Computed values

- bare β-Si$_3$N$_4$ (0001) surface, surface N atom (bonded to 2 Si, and to C of the adsorbate; 0.4 Å below the adsorbate-free surface's top heavy atom) beside intact adsorbed CO2, 0.67 nm⁻² coverage: r2SCAN+rVV10 (remark: the surface is metastable, as it has a lower form) smallest bond length d(N–Si) 1.73 Å, longest N–Si bond 1.76 Å, N–C bond length to the adsorbate 1.33 Å